Relaxed structures from a DFT study of interstitial Be at the perfect screw dislocation in Si (Fd-3m)

They can include metastable forms and reference structures, such as a clean host or a free molecule. Learned potentials proposed many of the starting structures, and made any amorphous part.

The defect in the dipole's cell (BeSi576, charge +2), relaxed in r2SCAN:
577
Lattice="20.3435 -18.8596 1.9249 19.8426 18.8596 -1.9245 0 0 15.3992" pbc="T T T"
Si 28.887 9.818 -0.955
Si 13.284 8.963 -0.692
Si 26.653 9.079 -0.732
Si 13.278 6.608 -0.627
Si 15.503 9.771 -0.556
Si 24.412 13.01 -0.574
Si 17.762 5.874 -0.462
Si 24.432 5.929 -0.528
Si 19.973 9.039 -0.493
Si 22.194 9.845 -0.535
Si 15.506 12.13 -0.526
Si 22.191 12.203 -0.485
Si 19.979 6.683 -0.449
Si 17.724 12.93 -0.447
Si 17.789 3.521 -0.32
Si 17.708 15.284 -0.316
Si 19.917 16.104 -0.294
Si 13.569 -0.453 0.049
Si 15.733 0.364 -0.028
Si 39.068 0.389 0.002
Si 19.853 18.454 -0.049
Si 5.599 0.442 0.08
Si 24.639 -3.506 0.396
Si 13.504 -2.812 0.36
Si 28.74 0.569 0.357
Si 5.488 2.786 0.358
Si 34.53 3.479 0.408
Si 26.861 -2.697 0.542
Si 11.319 -3.701 0.644
Si 32.301 2.68 0.572
Si 7.719 3.509 0.608
Si 11.306 -6.02 0.719
Si 7.71 5.884 0.703
Si 29.143 -6.672 0.839
Si 30.005 6.674 0.857
Si 30.02 9.036 0.921
Si 9.055 -6.683 1.045
Si 9.925 6.65 1.05
Si 9.925 9.014 0.969
Si 31.357 -5.905 1.178
Si 27.753 6.018 1.178
Si 12.16 9.758 1.187
Si 25.543 9.853 1.241
Si 31.352 -3.526 1.278
Si 12.203 2.677 1.35
Si 27.727 3.701 1.273
Si 14.408 5.844 1.345
Si 25.545 12.217 1.301
Si 6.765 -2.664 1.378
Si 16.631 6.642 1.437
Si 23.319 6.71 1.407
Si 16.627 8.999 1.384
Si 23.316 9.067 1.374
Si 18.846 9.804 1.431
Si 14.381 12.906 1.387
Si 4.547 -3.486 1.5
Si 33.59 -2.821 1.521
Si 25.55 2.795 1.538
Si 14.423 3.486 1.493
Si 21.101 5.904 1.483
Si 18.842 12.159 1.472
Si 21.059 12.966 1.463
Si 10.286 -0.55 1.603
Si 18.911 2.736 1.639
Si 21.122 3.548 1.618
Si 21.034 15.32 1.602
Si 33.539 -0.487 1.859
Si 23.323 -0.383 1.921
Si 2.2 0.418 1.904
Si 12.404 0.354 1.883
Si 18.985 0.385 1.905
Si 25.485 0.436 1.852
Si 35.738 0.372 1.91
Si 16.779 -0.432 1.955
Si 6.678 -0.339 2.027
Si 19.166 -16.12 2.185
Si 21.376 -15.303 2.203
Si 21.275 -3.542 2.209
Si 16.831 -2.785 2.186
Si 21.349 -12.949 2.333
Si 19.086 -6.7 2.339
Si 21.305 -5.895 2.349
Si 14.619 -3.588 2.29
Si 23.485 -2.724 2.256
Si 35.668 2.711 2.277
Si 4.364 3.575 2.285
Si 16.883 -12.219 2.376
Si 23.568 -12.147 2.408
Si 16.874 -9.86 2.425
Si 23.565 -9.79 2.44
Si 19.097 -9.057 2.382
Si 14.632 -5.943 2.421
Si 14.655 -13.017 2.474
Si 25.787 -6.63 2.514
Si 10.155 -2.773 2.512
Si 12.413 -9.089 2.624
Si 25.785 -8.985 2.578
Si 12.417 -6.74 2.63
Si 28.034 -3.499 2.583
Si 31.136 3.509 2.599
Si 28.024 -5.867 2.702
Si 8.813 2.868 2.655
Si 31.15 5.87 2.709
Si 8.711 0.562 2.932
Si 28.778 0.577 2.855
Si 28.89 9.831 2.903
Si 7.934 -5.865 3.036
Si 11.058 5.848 3.042
Si 32.509 -6.75 3.102
Si 28.891 2.883 3.107
Si 26.659 9.082 3.147
Si 7.947 -3.497 3.155
Si 30.241 -2.774 3.22
Si 11.061 3.482 3.183
Si 13.282 6.633 3.229
Si 26.652 6.726 3.165
Si 13.277 8.995 3.162
Si 24.432 5.936 3.331
Si 15.505 9.772 3.293
Si 22.191 9.838 3.314
Si 15.505 12.126 3.319
Si 24.409 13 3.265
Si 34.723 -3.598 3.443
Si 17.755 5.869 3.386
Si 19.974 6.677 3.397
Si 19.97 9.033 3.354
Si 22.188 12.196 3.363
Si 17.721 12.935 3.404
Si 36.933 -2.79 3.548
Si 3.398 -2.718 3.481
Si 15.562 2.698 3.474
Si 17.777 3.513 3.526
Si 24.443 3.582 3.462
Si 17.705 15.29 3.535
Si 22.236 2.768 3.566
Si 19.913 16.106 3.561
Si 26.747 -0.343 3.726
Si 3.244 -0.378 3.818
Si 36.893 -0.439 3.79
Si 15.605 0.356 3.83
Si 22.282 0.419 3.835
Si 39.094 0.388 3.833
Si 19.844 18.455 3.826
Si 13.38 -0.459 3.931
Si 20.095 -0.403 3.86
Si 5.409 0.436 3.897
Si 32.489 0.367 3.854
Si 22.498 -16.093 4.102
Si 18.042 -15.338 4.142
Si 17.95 -3.569 4.126
Si 20.161 -2.754 4.105
Si 30.376 -0.554 4.13
Si 24.63 -3.49 4.242
Si 13.49 -2.803 4.209
Si 5.474 2.795 4.21
Si 18.011 -12.983 4.28
Si 24.688 -12.931 4.335
Si 20.231 -12.177 4.268
Si 20.221 -9.821 4.309
Si 15.755 -6.724 4.333
Si 22.436 -6.659 4.299
Si 17.973 -5.924 4.258
Si 34.524 3.494 4.259
Si 13.538 -12.233 4.444
Si 15.759 -9.081 4.367
Si 22.444 -9.017 4.35
Si 24.658 -5.852 4.394
Si 26.849 -2.669 4.36
Si 32.304 2.688 4.407
Si 26.911 -12.151 4.506
Si 13.539 -9.88 4.505
Si 26.909 -9.797 4.518
Si 11.259 -3.525 4.458
Si 7.659 3.684 4.495
Si 11.266 -5.9 4.555
Si 7.669 6.003 4.569
Si 29.145 -6.69 4.69
Si 30.012 6.665 4.699
Si 29.139 -9.048 4.764
Si 9.928 9.022 4.82
Si 30.018 9.026 4.77
Si 9.051 -6.665 4.902
Si 9.921 6.664 4.895
Si 31.397 -6.029 5.012
Si 27.797 5.9 5.041
Si 31.413 -3.71 5.08
Si 27.794 3.528 5.144
Si 12.158 9.769 5.066
Si 25.528 9.877 5.091
Si 6.774 -2.697 5.199
Si 12.213 2.648 5.228
Si 14.408 5.831 5.192
Si 16.627 8.998 5.235
Si 23.311 9.069 5.225
Si 25.531 12.229 5.155
Si 14.388 12.892 5.24
Si 4.553 -3.503 5.337
Si 14.432 3.469 5.346
Si 21.093 5.908 5.332
Si 16.63 6.639 5.289
Si 23.31 6.712 5.259
Si 18.849 9.802 5.279
Si 18.846 12.159 5.319
Si 21.065 12.971 5.311
Si 33.596 -2.82 5.365
Si 25.568 2.791 5.387
Si 21.045 15.327 5.449
Si 8.69 0.531 5.453
Si 18.903 2.737 5.485
Si 21.112 3.554 5.466
Si 33.678 -0.463 5.667
Si 6.571 -0.373 5.732
Si 18.965 0.385 5.732
Si 25.67 0.448 5.665
Si 16.776 -0.434 5.759
Si 23.451 -0.374 5.763
Si 2.204 0.416 5.804
Si 35.836 0.365 5.762
Si 12.3 0.323 5.877
Si 19.172 -16.124 6.028
Si 21.383 -15.312 6.049
Si 16.824 -2.784 6.027
Si 14.614 -3.593 6.135
Si 21.286 -3.531 6.063
Si 23.502 -2.716 6.114
Si 35.683 2.704 6.11
Si 4.361 3.575 6.141
Si 21.356 -12.956 6.182
Si 16.887 -12.207 6.228
Si 19.101 -9.049 6.234
Si 19.092 -6.693 6.192
Si 21.312 -5.886 6.201
Si 14.665 -13.008 6.329
Si 23.575 -12.154 6.258
Si 16.879 -9.851 6.278
Si 23.565 -9.799 6.289
Si 14.632 -5.947 6.262
Si 12.407 -9.084 6.448
Si 25.792 -9.017 6.42
Si 12.408 -6.728 6.434
Si 25.783 -6.656 6.356
Si 28.003 -3.507 6.4
Si 8.821 2.754 6.362
Si 31.117 3.49 6.444
Si 28.008 -5.873 6.542
Si 10.165 -2.883 6.504
Si 30.351 -0.586 6.642
Si 31.136 5.858 6.558
Si 10.266 -0.578 6.781
Si 28.889 9.817 6.751
Si 7.919 -5.863 6.896
Si 30.252 -2.892 6.916
Si 11.041 5.844 6.885
Si 32.506 -6.736 6.995
Si 7.917 -3.497 7.034
Si 11.029 3.476 7.006
Si 26.645 6.734 6.964
Si 13.284 8.962 7.007
Si 26.653 9.081 6.97
Si 28.91 2.769 7.079
Si 13.278 6.607 7.074
Si 15.504 9.766 7.146
Si 24.413 13.01 7.126
Si 17.761 5.876 7.239
Si 24.433 5.931 7.173
Si 19.973 9.039 7.207
Si 22.194 9.846 7.166
Si 15.509 12.124 7.173
Si 22.19 12.203 7.215
Si 34.728 -3.618 7.271
Si 3.418 -2.72 7.324
Si 15.579 2.706 7.334
Si 24.442 3.577 7.305
Si 19.979 6.683 7.251
Si 17.726 12.928 7.253
Si 36.93 -2.792 7.405
Si 22.232 2.768 7.406
Si 17.788 3.522 7.381
Si 17.709 15.282 7.382
Si 19.918 16.103 7.407
Si 32.383 0.338 7.515
Si 22.282 0.416 7.639
Si 13.569 -0.452 7.749
Si 3.373 -0.377 7.681
Si 20.077 -0.403 7.687
Si 26.652 -0.372 7.704
Si 36.897 -0.443 7.662
Si 15.733 0.364 7.672
Si 39.079 0.388 7.703
Si 19.852 18.454 7.656
Si 5.597 0.441 7.781
Si 22.493 -16.091 7.962
Si 18.048 -15.335 7.985
Si 17.941 -3.564 7.973
Si 20.153 -2.753 7.951
Si 28.772 0.539 7.954
Si 18.017 -12.982 8.125
Si 20.235 -12.177 8.114
Si 22.436 -6.663 8.148
Si 17.966 -5.92 8.107
Si 24.64 -3.506 8.095
Si 13.504 -2.811 8.06
Si 5.487 2.786 8.059
Si 34.528 3.476 8.089
Si 24.69 -12.929 8.195
Si 20.224 -9.822 8.157
Si 15.753 -9.079 8.217
Si 22.445 -9.019 8.198
Si 15.746 -6.722 8.185
Si 24.659 -5.864 8.24
Si 26.861 -2.694 8.229
Si 32.311 2.65 8.211
Si 13.526 -12.225 8.29
Si 11.319 -3.7 8.345
Si 7.719 3.509 8.308
Si 26.905 -12.13 8.405
Si 13.525 -9.861 8.351
Si 26.907 -9.78 8.395
Si 11.307 -6.019 8.42
Si 7.71 5.883 8.403
Si 29.142 -6.676 8.533
Si 29.143 -9.04 8.616
Si 30.013 6.666 8.551
Si 30.024 9.028 8.626
Si 9.055 -6.684 8.747
Si 9.925 6.65 8.75
Si 9.924 9.014 8.669
Si 31.36 -5.921 8.877
Si 31.356 -3.548 8.949
Si 27.742 3.694 8.946
Si 27.758 6.012 8.874
Si 12.161 9.753 8.889
Si 25.543 9.853 8.942
Si 12.203 2.677 9.05
Si 14.408 5.844 9.045
Si 25.545 12.217 9.003
Si 6.766 -2.664 9.078
Si 16.63 6.643 9.139
Si 23.318 6.711 9.107
Si 16.627 8.999 9.088
Si 23.316 9.068 9.074
Si 18.847 9.804 9.131
Si 14.383 12.9 9.088
Si 4.548 -3.486 9.2
Si 33.597 -2.861 9.2
Si 25.56 2.797 9.233
Si 14.423 3.486 9.193
Si 21.101 5.904 9.183
Si 18.842 12.159 9.173
Si 21.059 12.966 9.164
Si 10.285 -0.549 9.302
Si 18.912 2.736 9.339
Si 21.123 3.548 9.318
Si 21.033 15.32 9.303
Si 33.561 -0.517 9.356
Si 25.498 0.438 9.544
Si 23.333 -0.381 9.62
Si 2.199 0.417 9.608
Si 12.404 0.354 9.583
Si 18.985 0.386 9.606
Si 35.745 0.364 9.594
Si 16.779 -0.431 9.656
Si 6.678 -0.339 9.727
Si 19.165 -16.121 9.879
Si 21.375 -15.303 9.902
Si 21.276 -3.54 9.908
Si 16.831 -2.784 9.886
Si 21.351 -12.948 10.033
Si 19.088 -6.699 10.038
Si 21.307 -5.894 10.048
Si 14.619 -3.588 9.991
Si 23.486 -2.723 9.954
Si 35.665 2.704 9.956
Si 4.363 3.575 9.985
Si 16.885 -12.218 10.073
Si 23.569 -12.145 10.108
Si 16.876 -9.86 10.124
Si 23.567 -9.787 10.14
Si 19.098 -9.056 10.081
Si 14.632 -5.943 10.121
Si 14.661 -13.021 10.163
Si 25.791 -6.624 10.212
Si 10.155 -2.772 10.212
Si 12.414 -9.089 10.324
Si 25.788 -8.981 10.277
Si 12.417 -6.741 10.331
Si 28.036 -3.488 10.274
Si 31.127 3.468 10.252
Si 28.032 -5.862 10.398
Si 8.813 2.868 10.354
Si 31.155 5.841 10.401
Si 28.781 0.573 10.47
Si 8.711 0.562 10.631
Si 28.891 9.829 10.602
Si 7.934 -5.866 10.737
Si 11.058 5.848 10.742
Si 32.51 -6.755 10.803
Si 28.886 2.869 10.791
Si 26.66 9.078 10.846
Si 7.947 -3.497 10.855
Si 30.265 -2.806 10.909
Si 11.061 3.482 10.883
Si 13.282 6.632 10.93
Si 26.655 6.72 10.859
Si 13.277 8.994 10.864
Si 24.433 5.935 11.029
Si 15.504 9.775 10.996
Si 22.19 9.838 11.013
Si 15.502 12.131 11.025
Si 24.409 13 10.965
Si 34.729 -3.604 11.132
Si 17.755 5.868 11.087
Si 19.974 6.677 11.097
Si 19.97 9.033 11.054
Si 22.188 12.195 11.063
Si 17.72 12.935 11.105
Si 36.935 -2.793 11.248
Si 3.398 -2.718 11.181
Si 15.562 2.697 11.174
Si 17.777 3.512 11.226
Si 24.449 3.581 11.156
Si 17.703 15.291 11.237
Si 22.24 2.768 11.264
Si 19.912 16.106 11.261
Si 26.768 -0.345 11.416
Si 32.59 0.315 11.386
Si 3.245 -0.378 11.521
Si 36.877 -0.441 11.486
Si 15.604 0.355 11.53
Si 22.289 0.418 11.533
Si 39.085 0.385 11.538
Si 19.839 18.456 11.528
Si 13.379 -0.459 11.631
Si 20.099 -0.403 11.559
Si 5.409 0.437 11.598
Si 30.402 -0.548 11.715
Si 22.497 -16.093 11.802
Si 18.041 -15.342 11.839
Si 17.95 -3.57 11.826
Si 20.161 -2.755 11.804
Si 24.632 -3.488 11.939
Si 13.49 -2.803 11.909
Si 5.474 2.796 11.91
Si 18.009 -12.986 11.976
Si 24.688 -12.93 12.035
Si 20.231 -12.179 11.967
Si 20.221 -9.821 12.008
Si 15.754 -6.727 12.033
Si 22.437 -6.658 11.998
Si 17.973 -5.925 11.957
Si 34.552 3.483 11.961
Si 13.539 -12.243 12.133
Si 15.757 -9.084 12.065
Si 22.444 -9.017 12.05
Si 24.661 -5.85 12.093
Si 26.854 -2.667 12.057
Si 32.316 2.702 12.086
Si 26.911 -12.15 12.206
Si 13.538 -9.888 12.203
Si 26.91 -9.794 12.218
Si 11.259 -3.526 12.158
Si 7.659 3.685 12.194
Si 11.266 -5.9 12.255
Si 7.67 6.005 12.268
Si 29.144 -6.686 12.39
Si 30.01 6.654 12.384
Si 29.139 -9.046 12.464
Si 9.929 9.025 12.521
Si 30.019 9.02 12.466
Si 9.051 -6.666 12.603
Si 9.922 6.666 12.594
Si 31.398 -6.035 12.715
Si 27.796 5.891 12.737
Si 31.419 -3.714 12.779
Si 27.798 3.517 12.837
Si 12.158 9.773 12.766
Si 25.528 9.875 12.789
Si 6.774 -2.696 12.898
Si 12.213 2.648 12.927
Si 14.408 5.831 12.893
Si 16.627 8.998 12.935
Si 23.311 9.068 12.924
Si 25.531 12.228 12.854
Si 14.383 12.909 12.943
Si 4.553 -3.503 13.037
Si 14.432 3.468 13.046
Si 21.093 5.907 13.032
Si 16.63 6.639 12.989
Si 23.31 6.711 12.958
Si 18.849 9.803 12.979
Si 18.846 12.16 13.019
Si 21.065 12.97 13.011
Si 33.595 -2.833 13.057
Si 25.568 2.788 13.084
Si 21.044 15.327 13.149
Si 8.691 0.532 13.152
Si 18.904 2.735 13.184
Si 21.113 3.553 13.164
Be 31.655 0.801 13.265
Si 33.671 -0.476 13.365
Si 6.573 -0.372 13.432
Si 18.966 0.384 13.43
Si 25.687 0.444 13.362
Si 16.776 -0.435 13.458
Si 23.461 -0.374 13.461
Si 2.201 0.416 13.504
Si 35.828 0.381 13.469
Si 12.3 0.323 13.577
Si 19.169 -16.125 13.727
Si 21.381 -15.312 13.749
Si 16.824 -2.785 13.726
Si 14.614 -3.594 13.835
Si 21.287 -3.531 13.762
Si 23.504 -2.716 13.813
Si 35.684 2.713 13.829
Si 4.361 3.575 13.84
Si 21.355 -12.956 13.881
Si 16.885 -12.215 13.926
Si 19.099 -9.052 13.934
Si 19.091 -6.695 13.891
Si 21.312 -5.887 13.901
Si 14.658 -13.014 14.023
Si 23.575 -12.153 13.958
Si 16.876 -9.855 13.976
Si 23.567 -9.796 13.989
Si 14.631 -5.949 13.961
Si 12.407 -9.089 14.145
Si 25.795 -9.013 14.121
Si 12.408 -6.731 14.132
Si 25.786 -6.648 14.057
Si 28 -3.495 14.102
Si 8.822 2.755 14.061
Si 28.014 -5.867 14.245
Si 10.164 -2.883 14.204
Si 31.087 3.486 14.203
Si 31.129 5.87 14.254
Si 10.266 -0.577 14.481
Si 30.309 -0.571 14.478
Si 7.918 -5.861 14.594
Si 30.262 -2.903 14.613
Si 11.041 5.845 14.585
Si 32.504 -6.731 14.703
Si 7.917 -3.496 14.733
Si 11.029 3.477 14.705
Si 26.645 6.731 14.661
Si 28.877 2.765 14.801
Si 34.72 -3.594 14.992
Si 3.417 -2.719 15.023
Si 15.579 2.705 15.033
Si 24.442 3.574 15.003
Si 36.928 -2.788 15.106
Si 22.231 2.767 15.104
Si 32.394 0.337 15.349
Si 22.284 0.414 15.335
Si 3.375 -0.376 15.378
Si 20.077 -0.404 15.384
Si 26.647 -0.374 15.416
Si 36.879 -0.44 15.376
Si 20.153 -2.754 15.65
Si 22.493 -16.091 15.662
Si 18.054 -15.334 15.689
Si 17.941 -3.565 15.672
Si 18.014 -12.981 15.826
Si 20.234 -12.178 15.814
Si 22.435 -6.664 15.848
Si 17.965 -5.922 15.806
Si 24.691 -12.929 15.895
Si 20.223 -9.822 15.856
Si 15.751 -9.083 15.916
Si 22.445 -9.02 15.898
Si 15.745 -6.725 15.884
Si 24.659 -5.864 15.942
Si 13.527 -12.233 15.991
Si 13.522 -9.866 16.049
Si 26.906 -12.129 16.104
Si 26.908 -9.778 16.096
Si 29.144 -9.037 16.316
